Calculated properties

Crystal & Symmetry & Theory & Remark & Total magnetic moment per atom [μ_B/atom] \\
\hline
La3Pt8Ga3 & Immm & r²SCAN+rVV10 & - & 0.0 \\
DySeF & Pnma & HSE06+D3 & 4f moments left out & 0.0 \\
Fe15Ti16Ge & Fm-3m, no. 225 & DFT (r2SCAN) & the magnetic order is undecided & 0.2 \\
Nb2Cu3O8 & P-1, no. 2 & r²SCAN+U & - & 0.0 \\
zincblende aluminum antimonide & - & HSEsol & - & 0.0 \\
HgCu2PbTeS3 & Cm, no. 8 & DFT (r2SCAN) & - & 0.0 \\
V2MgO4 & I41/amd, no. 141 & DFT (r2SCAN) & - & 0.0 \\
SnCuEr3S7 & P63, no. 173 & r²SCAN+rVV10 & 4f moments left out & 0.0 \\
MgNa2GeO4 & I-4, no. 82 & hybrid DFT (HSE06) & - & 0.0 \\
La2N & R-3m & r²SCAN+rVV10 & - & 0.3 \\
Pr3Co2Sn7 & Cmmm & DFT (r2SCAN) & 4f moments left out & 0.0 \\
Ba3Sb2S7 & P1, no. 1 & r²SCAN+rVV10 & - & 0.0 \\
MgZn3Te4 & I-42m & r²SCAN+rVV10 & - & 0.0 \\
Ta4Nb3Co6 & R-3m & DFT (r2SCAN) & - & 0.0 \\
Cu5Ba2Si4 & C2/m, no. 12 & DFT (r2SCAN) & - & 0.0 \\
CoTiAs2O6 & C2/c & r²SCAN+U & - & 0.0 \\
garnet-type Ca3Ga2Ge3O12 & - & DFT (r2SCAN) & - & 0.0 \\
Cd2Au3Ag6 & P-1, no. 2 & DFT (r2SCAN) & - & 0.0 \\
Zr3Ho4O12 & P-1, no. 2 & DFT (r2SCAN) & 4f moments left out & 0.0 \\
CaTeO4 & Pbcn & r²SCAN+rVV10 & - & 0.0 \\
HfZnCl6 & P-31c, no. 163 & r²SCAN+rVV10 & - & 0.0 \\
Cs3SbI & C2/m & r²SCAN+rVV10 & - & 0.0 \\
Ga2Se3 & P21/m & r²SCAN+D4 & - & 0.0 \\
Lu3SbO7 & Cmcm, no. 63 & r²SCANh & - & 0.0 \\